Computed values

Compound; System; Functional; Remark; net unpaired spin on all fluorine atoms combined [electrons]; net unpaired spin on all hafnium atoms combined [electrons]; net unpaired spin on all oxygen atoms combined [electrons]
ferroelectric orthorhombic hafnium oxide; pair made of F incorporated on the O sublattice and F incorporated on the O sublattice (F_O–F_O), net charge +1, electron spin 1/2, host O sites with 3 bonds to Hf averaging 2.10 Å and 3 averaging 2.10 Å, symmetry close to C1; DD-PBE0 on HSE06 geometries; "this charge is never the stable one; the electron may be partly the host's own"; 0.08; 0.62; 0.30